Calculated properties

Q: What does LDA give for the (11-20) surface of Ni3CuAl3 in R3m (5.3 Å film)?
A: The magnetic moment is 0.12 μB/atom.

Q: What does PBEsol give for PuRu in Pm-3m (remark: doubtful)?
A: The magnetic moment is 2.12 μB/atom.

Task: estimate the PBEsol+U+SOC result for the (010) GdSn2 surface in Cmcm (8.1-Å-thick slab).
Answer: magnetic moment 2.39 μB/atom

Q: What does rVV10 give for the (010) PuNiC2 surface in Amm2 (6.8-Å-thick slab)?
A: The magnetic moment is 1.39 μB/atom.

Q: What does r2SCAN give for ZnVO3 in Cmcm?
A: The magnetic moment is 0.20 μB/atom.

Q: What does HSE06 give for CrCuMn2O4F4 in Immm?
A: The magnetic moment is 0.92 μB/atom.

Q: What does PBEsol+SOC give for the (0001) MnAu3 surface in P6_3/mmc (7.0-Å-thick slab) (remark: not the ground state)?
A: The magnetic moment is 1.18 μB/atom.

Q: What does HSE06 give for Co2Ni2Cu in P-3m1?
A: The magnetic moment is 1.10 μB/atom.